compound  system  functional  remark  Fermi level, counted upwards from the conduction band minimum, at which the ion takes two electrons and parts into a neutral O vacancy and a distant ion (charge +1) [eV]
substitutional chlorine impurity (Cl_O) in amorphous InGaZnO4 prepared by melt quenching at 3 K/ps  nearest neighbors of the original O atom: Ga (1.85 Å), Zn (1.96 Å), In (2.16 Å), In (2.38 Å)  HSE06 (relaxed in HSE06)  a learned potential made the glass; not checked against measurements; one site in one model  0.28